Calculated properties

r²SCAN run on NaGa2AlF6 in Fm-3m, no. 225 finished: electronic permittivity = 2.99, lowest optical vibration at Γ = -55 cm⁻¹, highest vibration at Γ, with the longitudinal shift = 634 cm⁻¹